Calculated properties

According to r2SCAN+rVV10, hafnium-site titanium (TiHf) in ZnNiPtHf [No. 216] (25% Ti) has a mean density of states in a window of roughly ±0.4 eV centred on E_F of 0.579 states/eV per atom.

According to TM, Ta2HfSi2 [No. 127] has a mean density of states in a window of roughly ±0.4 eV centred on E_F of 0.285 states/eV per atom.

According to vdW-DF2, a neutral vacancy on the aluminum sublattice (VAl) (site 5 of 6) in Al6Cu2AgNi [No. 8] (30-atom cell) has a mean density of states in a window of roughly ±0.4 eV centred on E_F of 0.237 states/eV per atom.

According to HISS, gallium-site tin (SnGa) in GaAgSc2 [No. 123] (1 in 8) has a mean density of states in a window of roughly ±0.4 eV centred on E_F of 0.436 states/eV per atom.

At the HSE06 level, a neutral vacancy on the oxygen sublattice (VO) (next to 1 Ir and 1 W) in WIrO5 [No. 38] (28-atom cell) shows a mean density of states in a window of roughly ±0.4 eV centred on E_F of 0.190 states/eV per atom.

At the r2SCAN+rVV10 level, V3Te [No. 223] shows a mean density of states in a window of roughly ±0.4 eV centred on E_F of 0.602 states/eV per atom.

According to optB88-vdW, Zn3Rh2IrZr3 [No. 157] has a mean density of states in a window of roughly ±0.4 eV centred on E_F of 0.724 states/eV per atom.

According to r2SCAN, a neutral interstitial hydrogen atom (H(i)) in Ta2TiZrSi8 [No. 38] (36-atom cell) has a mean density of states in a window of roughly ±0.4 eV centred on E_F of 0.393 states/eV per atom.